Calculated properties

| crystal | space group | method | result |
|---|---|---|---|
| zinc ruthenium fluoride ZnRuF₇ | #20 | r²SCAN+rVV10 | net magnetization 0.00 μ_B/atom |
| NbInSn intermetallic | #43 | r2SCAN meta-GGA | formation enthalpy -0.04 eV atom⁻¹ |
| CuAs₂O₄ | #135 | HSE06+D3 | calculated band-gap energy 3.55 eV |
| Cs12TiPb5Sn3S4 | P1 | r²SCAN+rVV10 | net magnetization 0.00 μ_B/atom |
| hafnium iridium boride Hf₂Ir₆B | #225 | r2SCAN meta-GGA | mean atomic volume 14.5 Å³/atom |
| strontium rhodium germanide SrRh₂Ge₄ | #62 | r2SCAN meta-GGA | mean atomic volume 18.9 Å³/atom |
| Rb₂PbSn intermetallic | #15 | r²SCAN+rVV10 | net magnetization 0.00 μ_B/atom |
| MgHg4Se5 | I-4m2 | r²SCAN+rVV10 | mean atomic volume 28.4 Å³/atom |